Calculated properties

When TiRuRhGe in F4̄3m (lattice parameters set to MnRuRhGe values) is calculated with HSE12, the frequency of the lowest Γ-point optical mode (negative values denote imaginary frequencies) is 68.38 cm⁻¹.
We ran PET-OMat-S (machine-learned potential) on La₂PSb in P4/mmm (lattice parameters set to La₂AsSb values) and found that its frequency of the lowest Γ-point optical mode (negative values denote imaginary frequencies) is 46.41 cm⁻¹.
When MgZnPb2Br8 in C2/m is calculated with PET-MAD-S 1.6+D3(BJ) (machine-learned potential), the frequency of the lowest Γ-point optical mode (negative values denote imaginary frequencies) is 31.08 cm⁻¹.
When K₃H₂F in Immm (at a pressure of 1.5 GPa) is calculated with HSE, the frequency of the lowest Γ-point optical mode (negative values denote imaginary frequencies) is 102.6 cm⁻¹.
We ran HSE on LaGa₂Ge₂ in P3̄m1 and found that its frequency of the lowest Γ-point optical mode (negative values denote imaginary frequencies) is 74.91 cm⁻¹.
When Sr2Sc2O5 in C2/m is calculated with GGA-PBEsol, the frequency of the lowest Γ-point optical mode (negative values denote imaginary frequencies) is 100.6 cm⁻¹, the ⟨ε∞⟩ is 4.075 and the mean long-wavelength refractive index is 2.019.
We ran GGA-PBEsol on Au3TaSe2Te2 in Cmm2 and found that its frequency of the lowest Γ-point optical mode (negative values denote imaginary frequencies) is 34.48 cm⁻¹.
We ran r²SCAN on NbAsP in C2/m ([001], [010] shear strain component = +3.6%) and found that its frequency of the lowest Γ-point optical mode (negative values denote imaginary frequencies) is 143.0 cm⁻¹.
When Pb₃Ga₂O₆ in I4/mmm is calculated with DFT-LDA, the frequency of the lowest Γ-point optical mode (negative values denote imaginary frequencies) is -66.35 cm⁻¹, the ⟨ε∞⟩ is 7.369 and the mean long-wavelength refractive index is 2.715.
We ran rev-vdW-DF2 on Cu3Au-type Pt₃Sn ((001) in-plane biaxial strain of +1%) and found that its frequency of the lowest Γ-point optical mode (negative values denote imaginary frequencies) is 76.85 cm⁻¹.
When Ga2TeS in P63mc is calculated with r²SCAN+D3(BJ), the frequency of the lowest Γ-point optical mode (negative values denote imaginary frequencies) is 17.89 cm⁻¹.
We ran PET-MAD-S 1.6+D3(BJ) (machine-learned potential) on As4Se4Br3Cl in Cm and found that its frequency of the lowest Γ-point optical mode (negative values denote imaginary frequencies) is 24.94 cm⁻¹.
When GeClBr in C2/m (at 1 GPa) is calculated with rVV10, the frequency of the lowest Γ-point optical mode (negative values denote imaginary frequencies) is 47.22 cm⁻¹.
When CoNi₅ in Cmmm is calculated with GGA-PBEsol, the frequency of the lowest Γ-point optical mode (negative values denote imaginary frequencies) is 193.7 cm⁻¹.
When Pb₂ZnSnTe₄ in P4mm is calculated with GGA-PBEsol, the frequency of the lowest Γ-point optical mode (negative values denote imaginary frequencies) is -94.13 cm⁻¹.
When SiS2 in Pnnm is calculated with GGA-PBEsol, the frequency of the lowest Γ-point optical mode (negative values denote imaginary frequencies) is -73.44 cm⁻¹.
When MgCd₂SbClI₂ in Pm is calculated with MACE-MPA-0 (machine-learned potential), the frequency of the lowest Γ-point optical mode (negative values denote imaginary frequencies) is 28.02 cm⁻¹.
We ran HSEsol on Cd₃In in Pm3̄m and found that its frequency of the lowest Γ-point optical mode (negative values denote imaginary frequencies) is 64.73 cm⁻¹.
When AgInSe2 in R-3m (-1.5% uniaxial strain along [1-100]) is calculated with r²SCAN, the frequency of the lowest Γ-point optical mode (negative values denote imaginary frequencies) is 29.42 cm⁻¹.
We ran DFT-LDA on Rb₂KTlCl₄ in P2/m and found that its frequency of the lowest Γ-point optical mode (negative values denote imaginary frequencies) is 36.66 cm⁻¹.
We ran GGA-PBEsol on Zr₄CoPd in P4/mmm and found that its frequency of the lowest Γ-point optical mode (negative values denote imaginary frequencies) is 64.70 cm⁻¹.
When CsRbH₂ in R3m is calculated with r²SCAN, the frequency of the lowest Γ-point optical mode (negative values denote imaginary frequencies) is 42.65 cm⁻¹, the ⟨ε∞⟩ is 2.804, the mean long-wavelength refractive index is 1.675 and the birefringence Δn (ne − no) is 0.024.
We ran rigid-ion Morse (force field) on CaAl₂TiO₆ in R3̄ and found that its frequency of the lowest Γ-point optical mode (negative values denote imaginary frequencies) is 172.4 cm⁻¹.
We ran r²SCAN+D3(BJ)-ATM on RbLiMoO₄ in I4̄ and found that its frequency of the lowest Γ-point optical mode (negative values denote imaginary frequencies) is 80.07 cm⁻¹, its ⟨ε∞⟩ is 2.561, its mean long-wavelength refractive index is 1.600 and its birefringence Δn (ne − no) is 0.011.
We ran rVV10 on SnPdTe₃S in Cm and found that its frequency of the lowest Γ-point optical mode (negative values denote imaginary frequencies) is 33.23 cm⁻¹.
When Pt3Au2 in P-3m1 (+2% biaxial strain in the (11-20) plane) is calculated with EAM (force field), the frequency of the lowest Γ-point optical mode (negative values denote imaginary frequencies) is 34.79 cm⁻¹.
We ran PET-OMat-S (machine-learned potential) on Hf₂TaIn in P4/mmm and found that its frequency of the lowest Γ-point optical mode (negative values denote imaginary frequencies) is 104.2 cm⁻¹.
When Zr₃MnO in Pm3̄m is calculated with r²SCAN, the frequency of the lowest Γ-point optical mode (negative values denote imaginary frequencies) is 144.2 cm⁻¹.
We ran PET-OMAD-S (machine-learned potential) on Pt₂SeS in Fmmm and found that its frequency of the lowest Γ-point optical mode (negative values denote imaginary frequencies) is 56.13 cm⁻¹.
When Nb₃Mo₂Co in P4/mmm is calculated with r²SCAN, the frequency of the lowest Γ-point optical mode (negative values denote imaginary frequencies) is 72.36 cm⁻¹.
When Ga₅Al₃Sb₄As₄ in Amm2 is calculated with r²SCAN, the frequency of the lowest Γ-point optical mode (negative values denote imaginary frequencies) is 52.56 cm⁻¹.
We ran HSE on BeCdGe₂As₄ in I4̄ (under uniaxial strain of +2% in the [001] direction, other dimensions fixed) and found that its frequency of the lowest Γ-point optical mode (negative values denote imaginary frequencies) is 74.48 cm⁻¹.